First-principles data

TlCuMnSe2 in I-4m2 by DFT-r2SCAN -> cell volume per atom 22.9 Å^3/atom
Cs3PdBr in Cmcm by optB86b-vdW -> cell volume per atom 46.6 Å^3/atom
β-chromium arsenate by r2SCAN+U -> cell volume per atom 11.2 Å^3/atom
Ta3Pd2Si3 in Cmcm by DFT-PBE -> cell volume per atom 15.5 Å^3/atom
CaMn2F10 in C2 by r2SCAN+U -> cell volume per atom 14.4 Å^3/atom
potassium cyanide in I4mm by r2SCAN+rVV10 -> cell volume per atom 21.6 Å^3/atom
CaIn2Ge2 in I4/mmm by DFT-r2SCAN -> cell volume per atom 24.6 Å^3/atom
Cu2SiO4 in I41/amd by DFT-r2SCAN -> cell volume per atom 10.5 Å^3/atom